Simulation summary

Formula, Case, Theory, Remark, Result
α-cristobalite SiO2(101) with 4.9 single silanols per nm², "reaction O-Hf(NEtMe)3* + AcOH → O-Hf(NEtMe)2(OAc)* + HNEtMe (co-reactant's ligand exchange; following O-H* + Hf(NEtMe)4 → O-Hf(NEtMe)3* + HNEtMe; the grafted Hf is bonded to one O and one OH of the surface), 1.63 nm² cell", r2SCAN+rVV10, the saddle may be that of another motion, d(H–N) at the TS (bond formed) 1.73 Å; d(Hf–O) at the TS (bond formed) 3.38 Å; d(O–H) at the TS (bond cleaved) 1.02 Å; d(Hf–N) at the TS (bond cleaved) 2.11 Å; lower bound on the imaginary frequency of the transition state 43 cm-1
a-Si3N4 with 4.3 NH2/nm² and 4.3 NH/nm², "reaction N-H* + SiH3(NSi2H6) → N-SiH3* + disilazane, lateral cell area: 1.16 nm²", r2SCAN+rVV10, one patch of a glass that a learned potential made; the slab has a lower form, d_TS(H–N) of the bond formed in the reaction 1.62 Å; d_TS(Si–N) of the bond formed in the reaction 1.80 Å; d_TS(N–H) of the bond cleaved in the reaction 1.09 Å; lower bound on the imaginary frequency of the transition state 157 cm-1
pristine TiN(100), "reaction PhCOOH → C7H5O2* + H* (by O-H scission, with the H going to the surface's N; PhCOOH = benzoic acid), lateral cell area: 1.16 nm²", r2SCAN+rVV10, a structure isn't fully relaxed, d_TS(H–N) of the bond formed in the reaction 1.39 Å; d_TS(O–H) of the bond cleaved in the reaction 1.17 Å; lower bound on the imaginary frequency of the transition state 1141 cm-1; ΔE_ZPE of the transition state with respect to the isolated reactants -0.15 eV
hydroxylated m-HfO2(001) (7.6 bridging OH nm⁻²), "reaction O-H* + O-Hf(NMe2)3* → (O)2Hf(NMe2)2* + HNMe2 (later ligand exchange; following O-H* + Hf(NMe2)4 → O-Hf(NMe2)3* + HNMe2; the grafted Hf is bonded to two O and one OH of the surface), 1.06 nm² slab cell", r2SCAN+rVV10, -, "d(H–N) at the TS (bond formed) 1.51 Å; d(O–H) at the TS (bond cleaved) 1.10 Å; R(Hf-N) in the transition-state geometry, shorter of the two bonds broken 2.18 Å; TS bond length of the longer of the two Hf–N bonds that are cleaved 4.87 Å; lower bound on the imaginary frequency of the transition state 576 cm-1"